Calculated properties

## trigonal SrCa2P2 [P-3m1]
PET-OMAD-S+D3(BJ) (machine-learned potential) results
V/N: 26.3 Å³/atom

## tetragonal ordered Cs0.5Rb0.5CaAs [P4mm]
DFT-PBEsol results
static dielectric constant: 12.7